Computed values

* gaseous Si(OMe)2(OiPr), name: isopropoxodimethoxosilicon: binary-encounter-Bethe (BEB) theory on Hartree-Fock orbitals with an ωB97M-V threshold (remark: not checked against measurements) total electron-impact ionization cross section at 8 eV 0.0802 Å², total electron-impact ionization cross section at 10 eV 0.355 Å², total electron-impact ionization cross section at 12 eV 0.596 Å², total electron-impact ionization cross section at 15 eV 1.86 Å², total electron-impact ionization cross section at 20 eV 5.70 Å², total electron-impact ionization cross section at 30 eV 12.3 Å²
* Ni on the Al site at the Σ5 (210)[001] symmetric tilt grain boundary of L1_2 Al3Sc, 0.89 solute atoms per nm²: LAK + Landauer transport (remark: the same calculation in r2SCAN missed its lab check on pure metals' clean boundaries; may not be converged) specific resistance added to the clean boundary's 0.44 fΩ m², specific resistance 2.01 fΩ m², mean electron reflection probability 53.5 %, Landauer conductance per area 0.2669 ×10¹⁵ S/m²
* elementary step cyclo[CH(SiI2)CHCHCHCH]* → cyclo[CH(SiI)CHCHCHCH]* + I* over Si-terminated RhSi(011) (MnP structure, lattice parameters b < a < c): r²SCAN+rVV10//rev-vdW-DF2 (remark: the same calculation in rev-vdW-DF2 missed its lab check) activation barrier from the adsorbed reactant 0.27 eV
* low-density amorphous InGaZnO4 (4.75 g/cm³), In atom (bonded to 5 O at 2.09 to 2.22 Å) (the higher in coupling of 2 such), defect-free, quenched sample 2: r²SCAN with semicore states (remark: such values missed their lab check, which had only other elements; a learned potential made the glass) quadrupole coupling C_Q of ¹¹⁵In 195 MHz
* W in place of one Si atom 3.0 Å below the Co/Si-terminated CoSi(100) surface: BEEF-vdW on rescaled rev-vdW-DF2 geometries (remark: the same calculation in rev-vdW-DF2 missed its lab check on pure metals; the clean slab may be magnetic) substitution energy (W taken from solid W, Si returned to solid Si) 2.12 eV
* dissociation of adsorbed SiH3I into adsorbed SiH2I and H on Si/Ti-terminated C54 TiSi2(131) (a < b < c setting): rev-vdW-DF2 (remark: it probably has a faster way to split) Si-H distance in the transition state (breaking bond) 1.92 Å, magnitude of the transition state's imaginary frequency (rigid slab) 138 cm-1, net Bader charge on the adsorbate in the transition state -0.81 e, zero-point correction to the forward barrier -0.07 eV
* tantalum at the coincidence-lattice interface of iridium (111) with the titanium-terminated (111) face of TiN, one solute atom per 1.02 nm², matched at 16:13 surface cells, rotated by 13.9°, TiN strained by 0.8% and 0.8%: r²SCAN (remark: this method missed its lab check; an idealized interface, with no sites tried inside the TiN; the conductor would break within itself first) Rice-Wang change in the work of separation per solute atom (negative if embrittling) (solute on the TiN fracture surface) 4.31 eV, change in the work of separation per area (solute on the TiN fracture surface) 0.67 J/m²
* amorphous SiO2 with 4.1 OH per nm², reaction O-H* + APTES → O-Si(OEt)2(C3H8N)* + EtOH (APTES = (3-aminopropyl)triethoxysilane), 1.45 nm² cell: ωB97M-V//r²SCAN+rVV10 (remark: not checked against measurements; one patch of a glass that a learned potential made; the slab has a lower form) reaction energy (from the separated reactants to the adsorbed products) -1.32 eV, reaction energy (from the separated reactants to the separated products) -1.05 eV, reaction energy (from the separated reactants to the separated products, with the surface annealed) -1.17 eV, desorption energy of the gaseous product 0.27 eV
* rutile-type nickel fluoride: r²SCAN+rVV10//rev-vdW-DF2 (remark: not checked against measurements; open d shells are described poorly without a U) harmonic free energy of formation at 200 °C (from solid Ni and F2 gas at 1 bar) -2.037 eV/atom, harmonic free energy of formation at 300 °C (from solid Ni and F2 gas at 1 bar) -1.983 eV/atom, harmonic free energy of formation at 400 °C (from solid Ni and F2 gas at 1 bar) -1.930 eV/atom
* a single Mn adatom on Ir(111): RPBE (remark: the same calculation in r2SCAN+rVV10 missed its lab check on barriers) hopping diffusion barrier in the easiest direction 0.177 eV
* β-Si3N4(0001) with 6.0 NH2 and 6.0 NH per nm², reaction N-H* + Mo(NtBu)2(NMe2)2 → N-Mo(NtBu)2(NMe2)* + HNMe2 (first ligand exchange), 1.50 nm² cell: transition-state theory on ωB97M-V//r²SCAN+rVV10 (remark: r2SCAN+rVV10 missed its lab check on barriers) log10 of the rate constant of crossing the barrier in s⁻¹ (from the adsorbed state, 100 °C) 1.0, log10 of the rate constant of crossing the barrier in s⁻¹ (from the adsorbed state, 200 °C) 3.4, log10 of the rate constant of crossing the barrier in s⁻¹ (from the adsorbed state, 300 °C) 4.9, log10 of the rate constant of crossing the barrier in s⁻¹ (from the adsorbed state, 400 °C) 6.0
* 4H-silicon carbide (P63mc), O_C–H_i center, in its lowest form at each charge: r²SCAN (remark: the pair may not be bound; not checked against measurements) lowest principal value of the elastic dipole (positive if it expands the crystal) (charge +3, Fermi level at the valence band top) -5.9 eV, middle principal value of the elastic dipole (positive if it expands the crystal) (charge +3, Fermi level at the valence band top) 4.1 eV, highest principal value of the elastic dipole (positive if it expands the crystal) (charge +3, Fermi level at the valence band top) 8.9 eV
* phosphosilicate glass with one P to eight Si (modelled as Si32P4O74), reaction P=O + NH3 → P(NH2)-OH of one molecule with one P=O bond, at one 1.46 Å bond picked as typical, with the attacked P bonded to O at 1.46, O at 1.55, O at 1.57 and O at 1.57 Å, and the double bond's O to 1 P: r²SCAN+rVV10 (remark: not checked against measurements; the glass is a bond-switching model; other bonds change too) energy of the molecule beside the bond before it reacts (relative to the free gas and the empty glass) -0.62 eV
* bare W(110), (cyclopentadienyl)tris(dimethylamido)hafnium adsorbed on a full inhibitor layer of butanethiol (bound by BuSH → C4H9* + S* + ½ H2; 2.7 per nm²), less one molecule per cell,, 1.48 nm² cell, gas at 10 Pa: transition-state theory on r²SCAN+rVV10 (remark: not checked against measurements; with estimated vibrations) log10 of the equilibrium fractional coverage by the intact molecule, ignoring reactions (250 °C) -6.6
* ionization equilibrium [In(C3H2O4)(H2O)4]⁺ ⇌ H⁺ + [In(C3H2O4)(OH)(H2O)3] in aqueous media, ligand, in any protonation state: malonate: ωB97M-V/SMD//B3LYP-D4 with 12 explicit outer waters (remark: this method missed its lab check; the method's mean absolute error on like measurements is 1.6 log units) pKa at 25 °C 3.9, standard Gibbs energy of reaction at 25 °C 22.0 kJ/mol
* nickel monosilicide (NiSi) (Pnma), (102) face, outer planes as cut: Si/Ni/Si/Si at depths of 0.0/0.1/0.3/0.4 Å, axes: 5.2 × 3.4 × 5.6 Å: optB88-vdW//rev-vdW-DF2 (remark: not checked against measurements) work function 4.9 eV [measured: NiSi (Pnma): work function = 4.84 eV]